Computed values

We ran r2SCAN+U on UGeO₄ (space group I4₁/a) and found that its electrons per atom (filled shells, Ge 4p) is 0.9, its band centre from the valence band top (filled shells, Ge 4p) is -5.81 eV, its electrons per atom (filled shells, O 2p) is 4.9 and its band centre from the valence band top (filled shells, O 2p) is -4.00 eV.
When C₂₀H₁₂N₄NiS₈ (space group P-1) is calculated with r2SCAN+rVV10, the electrons per atom (filled shells, H 1s) is 0.7, the band centre from the Fermi level (filled shells, H 1s) is -5.77 eV, the electrons per atom (filled shells, S 3p) is 3.9 and the band centre from the Fermi level (filled shells, S 3p) is -4.46 eV.
We ran DFT-r2SCAN on YScRu₂ (space group Fm-3m) and found that its electrons per atom (filled shells, Y 4d) is 2.2, its band centre from the Fermi level (filled shells, Y 4d) is -2.00 eV, its electrons per atom (filled shells, Sc 3d) is 1.7, its band centre from the Fermi level (filled shells, Sc 3d) is -1.61 eV, its electrons per atom (filled shells, Ru 4d) is 7.5 and its band centre from the Fermi level (filled shells, Ru 4d) is -1.53 eV.
When MgAu₂Sb (space group P4/mmm) is calculated with DFT-r2SCAN, the electrons per atom (filled shells, Au 5d) is 9.8, the band centre from the Fermi level (filled shells, Au 5d) is -4.79 eV, the electrons per atom (filled shells, Sb 5s) is 1.9, the band centre from the Fermi level (filled shells, Sb 5s) is -9.40 eV, the electrons per atom (filled shells, Sb 5p) is 3.8 and the band centre from the Fermi level (filled shells, Sb 5p) is -3.62 eV.
We ran DFT-r2SCAN on Ca₃Ga₄O₉ (space group Cmm2) and found that its electrons per atom (filled shells, Ga 4s) is 0.5, its band centre from the valence band top (filled shells, Ga 4s) is -5.31 eV, its electrons per atom (filled shells, Ga 4p) is 0.8, its band centre from the valence band top (filled shells, Ga 4p) is -3.12 eV, its electrons per atom (filled shells, O 2p) is 5.1 and its band centre from the valence band top (filled shells, O 2p) is -1.96 eV.
We ran DFT-r2SCAN on RbCuMnS₃ (space group P2₁/m) and found that its electrons per atom (filled shells, Rb 4p) is 6.0, its band centre from the Fermi level (filled shells, Rb 4p) is -11.57 eV, its electrons per atom (filled shells, Cu 3d) is 9.6, its band centre from the Fermi level (filled shells, Cu 3d) is -2.62 eV, its electrons per atom (filled shells, Mn 3d) is 5.3 and its band centre from the Fermi level (filled shells, Mn 3d) is -3.89 eV.
We ran DFT-r2SCAN on Zr₂Ni₄AlSb (space group P-3m1) and found that its electrons per atom (filled shells, Sb 5s) is 1.5, its band centre from the Fermi level (filled shells, Sb 5s) is -10.87 eV, its electrons per atom (filled shells, Sb 5p) is 3.7 and its band centre from the Fermi level (filled shells, Sb 5p) is -4.41 eV.
When Ba₂Ag₄SnGe₃ (space group P-4m2) is calculated with DFT-r2SCAN, the electrons per atom (filled shells, Sn 5p) is 3.0, the band centre from the Fermi level (filled shells, Sn 5p) is -2.55 eV, the electrons per atom (filled shells, Ge 4s) is 1.7, the band centre from the Fermi level (filled shells, Ge 4s) is -8.17 eV, the electrons per atom (filled shells, Ge 4p) is 3.4 and the band centre from the Fermi level (filled shells, Ge 4p) is -2.22 eV.
We ran r2SCAN+rVV10 on CuC4N2H4Cl2 (space group C2/m) and found that its electrons per atom (filled shells, H 1s) is 0.6, its band centre from the valence band top (filled shells, H 1s) is -6.31 eV, its electrons per atom (filled shells, Cl 3p) is 5.6 and its band centre from the valence band top (filled shells, Cl 3p) is -1.80 eV.
When Zr₂Be₂Zn (space group Cmmm) is calculated with DFT-r2SCAN, the electrons per atom (filled shells, Zr 4d) is 3.1, the band centre from the Fermi level (filled shells, Zr 4d) is -1.47 eV, the electrons per atom (filled shells, Zn 3d) is 9.9 and the band centre from the Fermi level (filled shells, Zn 3d) is -6.92 eV.
When C12H6Br4O4S (space group C2/c) is calculated with r2SCAN+rVV10, the electrons per atom (filled shells, S 3p) is 1.6, the band centre from the valence band top (filled shells, S 3p) is -7.37 eV, the electrons per atom (filled shells, Br 4p) is 5.0 and the band centre from the valence band top (filled shells, Br 4p) is -2.54 eV.
We ran r2SCAN+rVV10 on Ba₂Zn₂Bi₃ (space group Cmcm) and found that its electrons per atom (filled shells, Ba 5p) is 6.0, its band centre from the Fermi level (filled shells, Ba 5p) is -14.18 eV, its electrons per atom (filled shells, Zn 3d) is 10, its band centre from the Fermi level (filled shells, Zn 3d) is -7.61 eV, its electrons per atom (filled shells, Bi 6s) is 1.9 and its band centre from the Fermi level (filled shells, Bi 6s) is -10.92 eV.